Computed values

crystal	system	method	remark	closest Cl···W contact, Cl of the molecule to W of the surface [Å]	closest Hf···W contact, Hf of the molecule to W of the surface [Å]	Hf height of the precursor above the pristine layer's top heavy atom [Å]	net QTAIM (Bader) charge of the adsorbed species [e]
clean β-Mo₂N-type tetragonal W₂N(001)	HfCl4 adsorbed on a full inhibitor layer of (dimethylamino)trimethylsilane (bound by SiMe3(NMe2) → SiC5H14N* + ½ H2; 2.0 per nm²), less one molecule per cell,, A = 1.46 nm² per cell	r²SCAN+rVV10	its electronic state is in doubt; the slab has a lower form	2.48	3.00	-2.7	-0.73
W(110) (clean surface)	HfCl4 adsorbed on a full inhibitor layer of phenylphosphonic acid (bound by PhPO3H2 → PC6H6O3* + ½ H2; 2.0 per nm²), less one molecule per cell,, A = 1.48 nm² per cell	r²SCAN+rVV10	-	2.58	2.64	-1.8	-0.75